non-crystalline Ga-Zn oxide of metal composition Ga:Zn = 5:1, O atom (bonded to 3 Ga; 3.55 Å from the defect) at an O vacancy holding one H (charge +1; as H on metal; the missing O was bonded to 3 Ga; nearest metals Ga at 1.8 Å, Ga at 2.2 Å, Ga at 2.4 Å, Ga at 3.3 Å and Ga at 3.5 Å)
functional: HSE06 on r2SCAN geometries
remark: such values missed their lab check; a learned potential made the glass
C_Q (e²qQ/h) of ¹⁷O: 5.50 MHz

amorphous InGaZnO₄ quenched at 270 K/ps, O atom (bonded to 2 In and 1 Zn; 2.13 Å from the defect) at an O vacancy (charge +2; the missing O was bonded to 1 In and 3 Zn; nearest metals Zn at 1.9 Å, Zn at 2.1 Å, In at 2.6 Å, Zn at 2.9 Å and Ga at 3.3 Å)
functional: HSE06 on r2SCAN geometries
remark: such values missed their lab check; a learned potential made the glass; includes a lasting rearrangement of the glass
C_Q (e²qQ/h) of ¹⁷O: 6.14 MHz

amorphous InGaZnO_x (In/Ga/Zn molar ratio 2/1/1), O atom (bonded to 3 In and 1 Ga; to 2 In and 1 Ga without the defect; 2.76 Å from the defect) at interstitial H (charge -1; as H on metal; nearest metals In at 1.9 Å, In at 2.0 Å, Ga at 3.2 Å, Ga at 3.3 Å and In at 3.3 Å)
functional: LAK on r2SCAN geometries
remark: such values missed their lab check; a learned potential made the glass; usually not the lowest form at this charge
C_Q (e²qQ/h) of ¹⁷O: 2.98 MHz

amorphous In-Ga-Zn oxide (In:Ga:Zn = 3:1:2), O atom (bonded to 3 In at 2.09 to 2.15 Å), defect-free, quenched sample 6
functional: r2SCAN with semicore states
remark: such values missed their lab check; a learned potential made the glass
C_Q (e²qQ/h) of ¹⁷O: 5.30 MHz

non-crystalline In-Zn oxide of metal composition In:Zn = 1:1, O atom (bonded to 1 In and 3 Zn; 3.25 Å from the defect) at interstitial H (charge +1; as a hydroxyl; nearest metals Zn at 2.5 Å, Zn at 2.5 Å, In at 2.8 Å, In at 2.9 Å and In at 3.1 Å)
functional: DFT-r2SCAN
remark: such values missed their lab check; a learned potential made the glass
C_Q (e²qQ/h) of ¹⁷O: -1.99 MHz
η (EFG): 0.50

amorphous In-Ga-Zn oxide (In:Ga:Zn = 1:3:6), O atom (bonded to 3 Ga; 3.51 Å from the defect) at interstitial H (charge -1; as a hydroxyl; nearest metals Zn at 2.4 Å, Zn at 2.5 Å, Zn at 2.6 Å, Ga at 2.6 Å and Zn at 3.0 Å)
functional: HSE06 on r2SCAN geometries
remark: such values missed their lab check; a learned potential made the glass; metals trap two of the electrons, and in HSE06 such forms are almost never as stable as charge +1; includes a lasting rearrangement of the glass
C_Q (e²qQ/h) of ¹⁷O: 6.18 MHz

non-crystalline In-Zn oxide of metal composition In:Zn = 2:1, O atom (bonded to 4 In; 3.45 Å from the defect) at an O vacancy holding one H (charge -1; as H on metal; the missing O was bonded to 3 In; nearest metals In at 1.5 Å, In at 2.1 Å, In at 2.4 Å, Zn at 2.4 Å and In at 3.6 Å)
functional: HSE06 on r2SCAN geometries
remark: such values missed their lab check; a learned potential made the glass; it may ionize in a larger cell; metals trap two of the electrons, and in HSE06 such forms are almost never as stable as charge +1; includes a lasting rearrangement of the glass
C_Q (e²qQ/h) of ¹⁷O: -1.78 MHz

amorphous InGaZnO_x (In/Ga/Zn molar ratio 4/1/1), O atom (bonded to 3 In and 1 Ga; 2.70 Å from the defect) at an O vacancy (charge +2; the missing O was bonded to 3 In and 1 Ga; nearest metals In at 2.2 Å, In at 2.4 Å, Ga at 2.6 Å, In at 2.8 Å and In at 3.8 Å)
functional: LAK on r2SCAN geometries
remark: such values missed their lab check; a learned potential made the glass
C_Q (e²qQ/h) of ¹⁷O: 3.55 MHz

amorphous InGaZnO_x (In/Ga/Zn molar ratio 10/1/1), O atom (bonded to 3 In and 1 Ga; 2.65 Å from the defect) at an O vacancy (charge 0; the missing O was bonded to 3 In; nearest metals In at 1.3 Å, In at 1.9 Å, In at 2.5 Å, In at 3.6 Å and In at 3.6 Å)
functional: HSE06 on r2SCAN geometries
remark: such values missed their lab check; a learned potential made the glass; includes a lasting rearrangement of the glass
C_Q (e²qQ/h) of ¹⁷O: 2.69 MHz

amorphous InGaZnO_x (In/Ga/Zn molar ratio 4/2/3), O atom (bonded to 1 In, 1 Ga and 2 Zn; to 1 In, 1 Ga and 1 Zn without the defect; 2.80 Å from the defect) at an O vacancy holding two H (charge 0; as two H on metals; the missing O was bonded to 2 In and 2 Ga; nearest metals Ga at 1.7 Å, Ga at 2.2 Å, In at 2.4 Å, In at 2.4 Å and Zn at 3.6 Å)
functional: HSE06 on r2SCAN geometries
remark: such values missed their lab check; a learned potential made the glass
C_Q (e²qQ/h) of ¹⁷O: 3.69 MHz

amorphous InGaZnO_x (In/Ga/Zn molar ratio 3/1/1), O atom (bonded to 4 In; 2.69 Å from the defect) at an O vacancy (charge 0; the missing O was bonded to 2 In and 1 Zn; nearest metals In at 1.7 Å, Zn at 1.8 Å, In at 1.9 Å, In at 3.3 Å and Zn at 3.3 Å)
functional: HSE06 on r2SCAN geometries
remark: such values missed their lab check; a learned potential made the glass; it may ionize in a larger cell; includes a lasting rearrangement of the glass
C_Q (e²qQ/h) of ¹⁷O: 2.44 MHz

amorphous In-Ga-Zn oxide (In:Ga:Zn = 1:3:2), O atom (bonded to 2 Ga and 1 Zn at 1.82 to 2.04 Å), defect-free, quenched sample 2
functional: r2SCAN with semicore states
remark: such values missed their lab check; a learned potential made the glass
C_Q (e²qQ/h) of ¹⁷O: 5.97 MHz